Simulation summary

hybrid DFT (HSE06) gives Ni2CuAl3 (Cmmm) (at 20 GPa) a frequency of the lowest Γ-point optical mode (negative values denote imaginary frequencies) of 97.59 cm⁻¹.
LAK gives K2PbSnP2 (P3m1) a formation energy of -0.41 eV per atom.
DFT (r2SCAN) predicts that TiMoHfC3 (P3m1) has a V/N of 13.7 Å3/atom.
DFT-PBEsol gives BaPt4Cd (F-43m) a frequency of the lowest Γ-point optical mode (negative values denote imaginary frequencies) of 62.55 cm⁻¹.
hybrid DFT (HSE06) gives Na4BrCl3 (Amm2) a V/N of 32.7 Å3/atom.
BEEF-vdW gives CsRbK2Cl4 (P2/m) (remark: without LO-TO splitting) a highest-frequency Γ mode without LO–TO splitting of 148 cm⁻¹.
GFN1-xTB (tight binding) predicts that InN (F-43m) (+2.4% uniaxial strain along [111]) has a strain energy of 2.739 meV atom⁻¹ and a uniaxial stress σ (positive in tension) of 2.238 GPa.
WC predicts that HfTaRh2 (P-1) has a D(E) averaged from about 0.4 eV below to about 0.4 eV above EF of 0.670 states/eV per atom.
HSEsol predicts that MgCdZnTe3 (R3m) has a C13 of 29.10 GPa, a C33 of 80.10 GPa, a C44 of 13.25 GPa, a νH of 0.336, a longitudinal wave velocity of the polycrystalline aggregate of 3.575 km s⁻¹ and an isotropic aggregate VS of 1.777 km s⁻¹.
DFT (r2SCAN) gives Mg3ZnSi4O12 (C2) an effective mass of electrons of 0.50 m₀.
MACE-MPA-0 (machine-learned potential) predicts that Zr4SiGe3Te2Se2 (Fmm2) (remark: doubtful: it relaxed to a cell whose proportions differ from the given one's by over 8%) has an isotropic aggregate VS of 3.258 km s⁻¹ and an elastic Debye temperature θD of 392.9 K.
optB86b-vdW gives AgIn4Sb (C2/m) a D(E) averaged from about 0.2 eV below to about 0.2 eV above EF of 0.450 states/eV per atom.
PET-OMat-S (machine-learned potential) gives Pd5Ge (R32) (on the lattice of Pd5Sn) (remark: without LO-TO splitting) a highest-frequency Γ mode without LO–TO splitting of 178 cm⁻¹.
DFT (r2SCAN) predicts that TiAs (P6_3/mmc) (+3% uniaxial strain along [11-20]) has a V/N of 17.5 Å3/atom.
DFT-PBEsol gives Zr2N2O (C2/m) a maximum zone-centre phonon frequency ω_max of the modelled cell of 674.7 cm⁻¹.
MN12-SX gives B2PAs (Pmc21) (+2.4% biaxial strain in the (001) plane, other dimensions held) a calculated VBM–CBM gap of 1.33 eV.
MACE-MPA-0 (machine-learned potential) gives PtAl6Si2 (P-62m) a bulk elastic modulus of 99 GPa.
DFT-PBEsol predicts that HfSn3O8 (P-4m2) (-1.5% uniaxial strain along [001]) has a calculated VBM–CBM gap of 2.23 eV.
AM05 gives Rh4Fe (I4/m) (remark: not the ground state) a calculated VBM–CBM gap of 0.00 eV.
BEEF-vdW predicts that BaSr3Ni4Si4 (I4mm) has a D(E) averaged from about 0.4 eV below to about 0.4 eV above EF of 0.714 states/eV per atom and an enthalpy of mixing ΔH_mix from the P4/nmm end members BaNiSi and SrNiSi of 0.031 meV atom⁻¹.
r2SCAN+rVV10 predicts that MgZrN2 (R-3m) has a calculated Eg^dir of 2.460 eV.
DFT (r2SCAN) predicts that CsAgCdO2 (C2/m) (remark: without LO-TO splitting) has a highest-frequency Γ mode without LO–TO splitting of 521 cm⁻¹.
GW (G0W0@HSE06) predicts that calcite (CaCO3) (+2.25% biaxial strain in the (10-10) plane, other dimensions held) has a calculated Eg^dir of 8.770 eV.
DFT (r2SCAN) predicts that β-HfMo2O8 (+2% biaxial strain in the (001) plane, other dimensions held) has a mean nearest-neighbor separation of 1.835 angstrom, a shortest bond length from Hf to its first coordination sphere of 2.147 angstrom and a longest Hf bond length in the first coordination shell of 2.350 angstrom.